Computed values

r2SCAN ΔSCF predicts that the Va_O-H_i complex in IGZO (InGaZnO4) (P2/m) (Ga and Zn ordered in rows, charge +1, on the O site with 2 Ga at 1.88 to 2.15 Å and 2 Zn at 1.97 Å, atom: Zn with 4 O at 1.96 to 2.20 Å, 2.0 Å from the defect) (remark: such values missed their lab check, which had only other elements) has a binding-energy shift of the Zn 2p photoemission peak from its position in the defect-free material of 0.86 eV, a Zn 2p BE shift due to initial-state effects, relative to the perfect lattice of 1.13 eV and a core-hole screening component of the zinc 2p XPS chemical shift vs. the defect-free crystal of -0.27 eV. LAK ΔSCF on r2SCAN geometries gives the metal atom (of those within 4 Å) whose 1s level changes most at an O vacancy (charge +2) in amorphous mixed oxide of indium, gallium and zinc in the atomic proportions 4:2:3 (remark: not checked against measurements; a learned potential made the glass; without the cell's charged background, about 0.2 eV higher per unit of positive charge; some sites aren't minima in HSE06; some sites include a lasting rearrangement of the glass) a mean Zn 2p core-level binding-energy shift over 11 Zn sites (relative to the Zn mean in the defect-free film) of 0.49 eV, a minimum Zn 2p core-level binding-energy shift over 11 Zn sites (relative to the Zn mean in the defect-free film) of -0.23 eV, a maximum ΔE_B(Zn 2p) over 11 Zn-occupied sites, referenced to the mean for Zn in the defect-free film of 1.15 eV, a Zn 2p ⟨ΔE_b⟩ over the 3 sites with bonds to 3 O (zero at the mean Zn binding energy of the film without defects) of 0.60 eV and a Zn 2p ⟨ΔE_b⟩ over the 8 sites with bonds to 4 O (zero at the mean Zn binding energy of the film without defects) of 0.44 eV. r2SCAN ΔSCF predicts that a Zn atom (neighbours O at 1.94, 1.94, 2.00 and 2.00 Å; nearest metal Ga at 3.02 Å) in amorphous mixed oxide of indium, gallium and zinc in the atomic proportions 2:1:1 (undefected host, quenched structure no. 1) (remark: not checked against measurements; a learned potential made the glass) has a ΔBE(Zn 2p) relative to the Zn mean in the defect-free film of -0.49 eV. r2SCAN ΔSCF gives Os_Zn in zinc oxide (ZnO) (charge +2, atom: Zn with 3 O at 1.90 Å, 5.3 Å from the defect) (remark: such values missed their lab check, which had only other elements) a binding-energy shift of the Zn 2p photoemission peak from its position in the defect-free material of 1.41 eV, a Zn 2p BE shift due to initial-state effects, relative to the perfect lattice of 1.55 eV and a core-hole screening component of the zinc 2p XPS chemical shift vs. the defect-free crystal of -0.14 eV. LAK ΔSCF on r2SCAN geometries gives a Zn atom (neighbours O at 1.91, 1.91 and 1.99 Å; nearest metal Zn at 2.91 Å; 3.92 Å from the defect) at an O vacancy (charge +2; the missing O was bonded to 2 In, 1 Ga and 1 Zn; nearest metals In at 1.9 Å, Zn at 2.0 Å, Ga at 2.4 Å, In at 2.6 Å and Zn at 3.2 Å) in amorphous mixed oxide of indium, gallium and zinc in the atomic proportions 1:1:4 (remark: not checked against measurements; a learned potential made the glass; without the cell's charged background, about 0.2 eV higher per unit of positive charge) a ΔBE(Zn 2p) relative to the Zn mean in the defect-free film of 0.74 eV. LAK ΔSCF on r2SCAN geometries predicts that a Zn atom (neighbours O at 1.89, 1.91, 1.94 and 2.01 Å; nearest metal Ga at 2.86 Å; 3.48 Å from the defect) at an O vacancy (charge +2; the missing O was bonded to 1 In and 3 Zn; nearest metals Zn at 1.8 Å, Zn at 2.7 Å, In at 3.1 Å, Zn at 3.5 Å and Ga at 3.6 Å) in amorphous mixed oxide of indium, gallium and zinc in the atomic proportions 2:1:2 (remark: not checked against measurements; a learned potential made the glass; includes a lasting rearrangement of the glass; without the cell's charged background, about 0.2 eV higher per unit of positive charge) has a ΔBE(Zn 2p) relative to the Zn mean in the defect-free film of -1.02 eV. PBEsol ΔSCF on HSE06 geometries gives a Zn atom (bonded to 5 O at 1.96 to 2.21 Å; 5.1 Å into the amorphous InGaZnO4 from the interface) in a stack of amorphous SiO2 on amorphous InGaZnO4 (model 2) (remark: atoms' shifts narrowly missed their lab check; one small model of the interface) a Zn 2p core-level shift with respect to the mean binding energy in the a-InGaZnO4 interior of -0.19 eV, a Zn 2p binding energy shift without final-state screening, measured from the average line inside the amorphous InGaZnO4 of -0.23 eV and a final-state screening component of the Zn 2p XPS shift from the mean line in the bulk-like region of the amorphous InGaZnO4 of 0.04 eV. HSE06 ΔSCF on r2SCAN geometries gives a Zn atom (with a share of the trapped electrons; neighbours O at 1.96, 2.00 and 2.15 Å; nearest metal Zn at 2.60 Å; 1.76 Å from the defect) at an O vacancy holding one H (charge -1; as H on metal; the missing O was bonded to 1 In and 3 Zn; nearest metals Zn at 1.5 Å, Zn at 1.8 Å, In at 2.0 Å, Zn at 2.5 Å and Zn at 3.1 Å) in amorphous indium-zinc oxide (1:3 In:Zn) (remark: not checked against measurements; a learned potential made the glass; it may ionize in a larger cell; metals trap two of the electrons, and in HSE06 such forms are almost never as stable as charge +1; without the cell's charged background, about 0.2 eV higher per unit of positive charge) a ΔBE(Zn 2p) relative to the Zn mean in the defect-free film of 0.17 eV. r2SCAN ΔSCF gives a Zn atom (neighbours O at 1.98, 1.99 and 2.13 Å; H at 1.63 Å; nearest metal Ga at 2.97 Å; 1.63 Å from the defect) at interstitial H (charge -1; as H on metal; nearest metals Zn at 1.6 Å, Ga at 1.8 Å, Zn at 2.8 Å, Zn at 2.9 Å and Ga at 2.9 Å) in amorphous mixed oxide of indium, gallium and zinc in the atomic proportions 1:3:2 (remark: not checked against measurements; a learned potential made the glass; usually not the lowest form at this charge; without the cell's charged background, about 0.2 eV higher per unit of positive charge) a ΔBE(Zn 2p) relative to the Zn mean in the defect-free film of 0.00 eV. HSE06 ΔSCF on r2SCAN geometries predicts that a Zn atom (neighbours O at 1.87, 1.87 and 2.04 Å; nearest metal Ga at 3.18 Å; 2.24 Å from the defect) at an O vacancy (charge +2; the missing O was bonded to 1 Ga and 3 Zn; nearest metals Zn at 2.2 Å, Zn at 2.4 Å, Ga at 2.7 Å, Zn at 2.9 Å and In at 3.5 Å) in amorphous mixed oxide of indium, gallium and zinc in the atomic proportions 1:2:1 (remark: not checked against measurements; a learned potential made the glass; without the cell's charged background, about 0.2 eV higher per unit of positive charge) has a ΔBE(Zn 2p) relative to the Zn mean in the defect-free film of 0.95 eV. r2SCAN ΔSCF predicts that a Zn atom (neighbours O at 1.91, 1.95, 2.05 and 2.22 Å; nearest metal Ga at 2.90 Å) in amorphous In-Ga-Zn oxide (In:Ga:Zn = 2:1:3) (defect-free, quenched sample 2) (remark: not checked against measurements; a learned potential made the glass) has a ΔBE(Zn 2p) relative to the Zn mean in the defect-free film of 0.87 eV. r2SCAN ΔSCF gives a Zn atom (neighbours O at 1.95, 1.97, 1.97 and 2.02 Å; nearest metal Ga at 2.94 Å) in amorphous In-Ga-Zn oxide (In:Ga:Zn = 2:2:1) (defect-free, quenched sample 7) (remark: not checked against measurements; a learned potential made the glass) a ΔBE(Zn 2p) relative to the Zn mean in the defect-free film of -0.06 eV. HSE06 ΔSCF on r2SCAN geometries gives a Zn atom (neighbours O at 1.93, 2.01, 2.09 and 2.17 Å; nearest metal Zn at 2.92 Å; 2.03 Å from the defect) at an O vacancy (charge +2; the missing O was bonded to 1 In, 1 Ga and 2 Zn; nearest metals Zn at 2.0 Å, Zn at 2.3 Å, In at 2.6 Å, Ga at 2.9 Å and Ga at 3.2 Å) in amorphous mixed oxide of indium, gallium and zinc in the atomic proportions 5:1:3 (remark: not checked against measurements; a learned potential made the glass; includes a lasting rearrangement of the glass; without the cell's charged background, about 0.2 eV higher per unit of positive charge) a ΔBE(Zn 2p) relative to the Zn mean in the defect-free film of 0.52 eV. r2SCAN ΔSCF predicts that a Zn atom (neighbours O at 1.94, 1.99 and 2.01 Å; H at 1.69 Å; nearest metal Zn at 2.59 Å; 1.69 Å from the defect) at interstitial H (charge -1; as H on metal; nearest metals Zn at 1.7 Å, Zn at 1.7 Å, Zn at 2.6 Å, Ga at 2.6 Å and Zn at 3.4 Å) in amorphous gallium-zinc oxide (1:2 Ga:Zn) (remark: not checked against measurements; a learned potential made the glass; usually not the lowest form at this charge; without the cell's charged background, about 0.2 eV higher per unit of positive charge) has a ΔBE(Zn 2p) relative to the Zn mean in the defect-free film of -0.37 eV. HSE06 ΔSCF on r2SCAN geometries predicts that the metal atom (of those within 4 Å) whose 1s level changes most at an O vacancy (charge +2) in amorphous indium-zinc oxide (1:1 In:Zn) (remark: not checked against measurements; a learned potential made the glass; without the cell's charged background, about 0.2 eV higher per unit of positive charge; some sites include a lasting rearrangement of the glass) has a mean Zn 2p core-level binding-energy shift over 9 Zn sites (relative to the Zn mean in the defect-free film) of 0.50 eV, a minimum Zn 2p core-level binding-energy shift over 9 Zn sites (relative to the Zn mean in the defect-free film) of -0.05 eV, a maximum ΔE_B(Zn 2p) over 9 Zn-occupied sites, referenced to the mean for Zn in the defect-free film of 1.00 eV, a Zn 2p ⟨ΔE_b⟩ over the 3 sites with bonds to 3 O (zero at the mean Zn binding energy of the film without defects) of 0.78 eV and a Zn 2p ⟨ΔE_b⟩ over the 6 sites with bonds to 4 O (zero at the mean Zn binding energy of the film without defects) of 0.36 eV. r2SCAN ΔSCF gives a Zn atom (with a share of the trapped electrons; neighbours O at 1.99, 2.00 and 2.07 Å; nearest metal Zn at 2.50 Å; 1.88 Å from the defect) at an O vacancy (charge 0; the missing O was bonded to 1 Ga and 3 Zn; nearest metals Zn at 1.5 Å, Zn at 1.6 Å, Zn at 1.9 Å, Ga at 2.6 Å and Zn at 3.1 Å) in amorphous mixed oxide of indium, gallium and zinc in the atomic proportions 1:3:6 (remark: not checked against measurements; a learned potential made the glass; includes a lasting rearrangement of the glass) a ΔBE(Zn 2p) relative to the Zn mean in the defect-free film of -0.16 eV.